First-principles data

## YMgRhSi<sub>2</sub> in No. 12
DFT-r2SCAN results
Y 4d electron count per atom (filled states): 2.3
centre of gravity of the occupied Y 4d states with respect to the Fermi energy: -2.72 eV
Rh 4d electron count per atom (filled states): 8.4
centre of gravity of the occupied Rh 4d states with respect to the Fermi energy: -3.16 eV
Si 3p electron count per atom (filled states): 3.2
centre of gravity of the occupied Si 3p states with respect to the Fermi energy: -3.30 eV

## Hf3VRh2 in P4/mmm
DFT-r2SCAN results
Hf 5d electron count per atom (filled states): 3.0
centre of gravity of the occupied Hf 5d states with respect to the Fermi energy: -2.73 eV
V 3d electron count per atom (filled states): 3.9
centre of gravity of the occupied V 3d states with respect to the Fermi energy: -1.67 eV
Rh 4d electron count per atom (filled states): 8.3
centre of gravity of the occupied Rh 4d states with respect to the Fermi energy: -3.40 eV